DFT results

| Compound | Symmetry | Theory | Calculated least direct gap [eV] |
|---|---|---|---|
| monoclinic Sr₃Ti₅O₁₂ | No. 15 | HSE06 hybrid DFT | 2.41 |